DFT results

formula & space group & theory & remark & result \\
\hline
MgZr4C3 & R-3m & r2SCAN meta-GGA & - & elongation of the equilibrium morphology 1; flatness of the equilibrium crystal shape 1.41; area fraction of the dominant facet family in the Wulff shape 45.9 %; Wulff-shape surface energy Σγ_hkl A_hkl/ΣA_hkl 1.62 J/m2; energy of formation for a particle 5 nanometres in size -0.575 eV per atom; ECS sphericity 0.87 \\
Fe11Si5 & Pm-3m & r2SCAN meta-GGA & - & elongation of the equilibrium morphology 1; flatness of the equilibrium crystal shape 1; Wulff-shape surface energy Σγ_hkl A_hkl/ΣA_hkl 1.977 J/m2; energy of formation for a particle 5 nanometres in size -0.002 eV per atom \\
Ti3GeN2 & P6_3/mmc & r2SCAN meta-GGA & - & elongation of the equilibrium morphology 1.48; flatness of the equilibrium crystal shape 1; area fraction of the dominant facet family in the Wulff shape 36 %; Wulff-shape surface energy Σγ_hkl A_hkl/ΣA_hkl 1.84 J/m2; energy of formation for a particle 5 nanometres in size -1.334 eV per atom; ECS sphericity 0.93 \\
copper aluminum ditelluride & I-42d & r2SCAN+rVV10 & - & elongation of the equilibrium morphology 1.178; flatness of the equilibrium crystal shape 1; area fraction of the dominant facet family in the Wulff shape 44 %; Wulff-shape surface energy Σγ_hkl A_hkl/ΣA_hkl 0.55 J/m2; energy of formation for a particle 5 nanometres in size -0.276 eV per atom; ECS sphericity 0.93 \\
HfNi2Al5 & I4/mmm & r2SCAN meta-GGA & - & elongation of the equilibrium morphology 1.01; flatness of the equilibrium crystal shape 1; area fraction of the dominant facet family in the Wulff shape 49 %; Wulff-shape surface energy Σγ_hkl A_hkl/ΣA_hkl 1.81 J/m2; energy of formation for a particle 5 nanometres in size -0.374 eV per atom; ECS sphericity 0.94 \\
Y2InSe & P63/mmc & r2SCAN+rVV10 & with most of the surface rearranged & elongation of the equilibrium morphology 1.44; flatness of the equilibrium crystal shape 1; area fraction of the dominant facet family in the Wulff shape 44 %; Wulff-shape surface energy Σγ_hkl A_hkl/ΣA_hkl 0.97 J/m2; energy of formation for a particle 5 nanometres in size -1.076 eV per atom; ECS sphericity 0.93 \\
Cu7Si & Fm-3m & r2SCAN+rVV10 & - & elongation of the equilibrium morphology 1; flatness of the equilibrium crystal shape 1; area fraction of the dominant facet family in the Wulff shape 55 %; Wulff-shape surface energy Σγ_hkl A_hkl/ΣA_hkl 1.825 J/m2; energy of formation for a particle 5 nanometres in size 0.121 eV per atom; ECS sphericity 0.94 \\
Be2SnSiP4 & I-4 & r2SCAN+rVV10 & - & elongation of the equilibrium morphology 1.05; flatness of the equilibrium crystal shape 1; Wulff-shape surface energy Σγ_hkl A_hkl/ΣA_hkl 1.28 J/m2; energy of formation for a particle 5 nanometres in size -0.180 eV per atom; {001} Wulff area fraction 2.9 % \\
Li3Ba2MgSb4 & P-4m2 & r2SCAN+rVV10 & - & elongation of the equilibrium morphology 1.1; flatness of the equilibrium crystal shape 1; area fraction of the dominant facet family in the Wulff shape 26 %; Wulff-shape surface energy Σγ_hkl A_hkl/ΣA_hkl 0.72 J/m2; energy of formation for a particle 5 nanometres in size -0.831 eV per atom; ECS sphericity 0.96 \\
TaW3 & Fm-3m & r2SCAN meta-GGA & - & elongation of the equilibrium morphology 1; flatness of the equilibrium crystal shape 1; area fraction of the dominant facet family in the Wulff shape 59 %; Wulff-shape surface energy Σγ_hkl A_hkl/ΣA_hkl 3.53 J/m2; energy of formation for a particle 5 nanometres in size 0.358 eV per atom; ECS sphericity 0.96 \\
Li2CdSnSe4 & I-42m & r2SCAN+rVV10 & with most of the surface rearranged & elongation of the equilibrium morphology 1; flatness of the equilibrium crystal shape 1.19; area fraction of the dominant facet family in the Wulff shape 30 %; Wulff-shape surface energy Σγ_hkl A_hkl/ΣA_hkl 0.59 J/m2; energy of formation for a particle 5 nanometres in size -0.794 eV per atom; ECS sphericity 0.95 \\
Nb2Fe3Co & P6_3/mmc & r2SCAN meta-GGA & - & elongation of the equilibrium morphology 1.022; flatness of the equilibrium crystal shape 1; area fraction of the dominant facet family in the Wulff shape 31 %; Wulff-shape surface energy Σγ_hkl A_hkl/ΣA_hkl 2.65 J/m2; energy of formation for a particle 5 nanometres in size 0.232 eV per atom; ECS sphericity 0.98 \\
potassium tetraperoxoniobate & I-42m & r2SCAN meta-GGA & - & elongation of the equilibrium morphology 1; flatness of the equilibrium crystal shape 1.15; area fraction of the dominant facet family in the Wulff shape 66 %; Wulff-shape surface energy Σγ_hkl A_hkl/ΣA_hkl 0.37 J/m2; energy of formation for a particle 5 nanometres in size -1.492 eV per atom; ECS sphericity 0.92 \\
NiPt3Si4 & P21/m & r2SCAN meta-GGA & - & elongation of the equilibrium morphology 1.09; flatness of the equilibrium crystal shape 1.08; area fraction of the dominant facet family in the Wulff shape 19 %; Wulff-shape surface energy Σγ_hkl A_hkl/ΣA_hkl 1.397 J/m2; energy of formation for a particle 5 nanometres in size -0.476 eV per atom; ECS sphericity 0.95 \\
Ca3EuO4 & P4/mmm & r2SCAN meta-GGA & - & elongation of the equilibrium morphology 1; flatness of the equilibrium crystal shape 1.13; area fraction of the dominant facet family in the Wulff shape 64 %; Wulff-shape surface energy Σγ_hkl A_hkl/ΣA_hkl 0.655 J/m2; energy of formation for a particle 5 nanometres in size -3.052 eV per atom; ECS sphericity 0.80 \\
ScTi9N9 & P-1 & r2SCAN meta-GGA & - & elongation of the equilibrium morphology 1.01; flatness of the equilibrium crystal shape 1.008; area fraction of the dominant facet family in the Wulff shape 34 %; Wulff-shape surface energy Σγ_hkl A_hkl/ΣA_hkl 1.56 J/m2; energy of formation for a particle 5 nanometres in size -1.752 eV per atom; ECS sphericity 0.81 \\